{"compound": "CsKPdH₄", "space_group": "I4̄m2", "method": "GGA-PBEsol", "computed E_g^dir [eV]": 2.545}